First-principles data

r2SCAN+rVV10 predicts that tetragonal BiOBr(001) covered by rock-salt LiF(100), fit 2 has an ideal work of separation of 0.203 J/m², a shortest film–substrate distance of 3.08 angstrom and a potential step due to the interface dipole of -0.359 eV.

r2SCAN+rVV10 predicts that Im-3m Mo(110) on R-3c Al2O3(01-12), fit 2 (remark: this method failed a lab check: work of separation) has an ideal work of separation of 2.00 J/m².

r2SCAN+rVV10 with HSE06 band edges gives P42/mnm GeO2(100) on I-42d CuInSe2(101), fit 2 a valence band discontinuity ΔE<sub>v</sub> (positive if higher in GeO<sub>2</sub>) of -3.19 eV and a conduction band discontinuity ΔE<sub>c</sub> (positive if higher in GeO<sub>2</sub>) of -0.182 eV.

r2SCAN gives NaLi2LuF6 in R3 a cell volume per atom of 11.8 A^3/atom.